DFT results

When the (100) surface of Na3BiO4 (I-42m) (7.9 Å film) is calculated with MACE-MPA-0 (machine-learned potential), the surface energy is 0.66 J/m².
We ran r²SCAN on the (1 0 0) face of tetragonal Cd5S2Se2Te (I-4m2, no. 119) (8.6 Å film) and found that its surface energy is 0.35 J/m².
When the (1 0 0) face of monoclinic Au5Mn2 (C2/m, no. 12) (4.5 Å film) is calculated with PET-OMat-S (machine-learned potential), the surface energy is 1.12 J/m².
When the (11-20) face of hexagonal NaPSn (P6_3mc, no. 186) (3.9 Å film) is calculated with PET-OMat-S (machine-learned potential), the surface energy is 0.43 J/m².
We ran GGA-PBEsol on the (0 1 0) face of orthorhombic GePdPtSi (Pmc2_1, no. 26) (12.2 Å film) (remark: doubtful: the cell's symmetry or starting geometry may have kept it from a lower structure) and found that its surface energy is 1.75 J/m².
We ran PBE+U on the (0001) face of rhombohedral Fe2O3 (R-3c, no. 167) (8.8 Å film) (remark: doubtful: it includes the strain energy of another functional's geometry) and found that its surface energy is 1.24 J/m². In experiments on Fe2O3 (haematite, R-3c), the mean surface energy is 1.357 J/m² (surface free energy in vacuo).
When the (11-20) face of trigonal AlAs2In2Sb (P3m1, no. 156) (4.4 Å film) is calculated with PBE+D3(BJ) (remark: doubtful: it includes the strain energy of another functional's geometry), the surface energy is 0.51 J/m².
When the (1 1 0) face of tetragonal IrRu (P4/mmm, no. 123) (5.7 Å film) is calculated with LDA (remark: doubtful: it includes the strain energy of another functional's geometry), the surface energy is 3.74 J/m².